| Formula | Space group | Case | Theory | Remark | Result |
|---|---|---|---|---|---|
| Ba2ZnMoO6 | Fm-3m | - | PBEsol | - | lowest zone-center optical phonon frequency (negative if imaginary) 105.5 1/cm; mean high-frequency relative permittivity 5.403; long-wavelength refractive index n∞ averaged over polarisation directions 2.324; birefringence (ne − no) 0.000 |
| SrMg | Pm-3m | at the lattice parameters of SrCd | PBE+D3(BJ) | without LO-TO splitting | highest Γ-point phonon frequency 198 1/cm |